Computed values

We ran ωB97M-V//ωB97X-D3(BJ) on gaseous V(NHMe)4⁻ (triplet, anion of: tetrakis(methylamido)vanadium) (remark: the singlet is spin-contaminated, so the true gap is probably about twice this) and found that its E(singlet) − E(triplet) is 0.44 eV.
When gaseous V(NCO)4⁻ (triplet, anion of: tetrakis(isocyanato)vanadium) is calculated with r2SCAN-D4//ωB97X-D3(BJ) (remark: the singlet is spin-contaminated, so the true gap is probably about twice this), the E(singlet) − E(triplet) is 0.60 eV.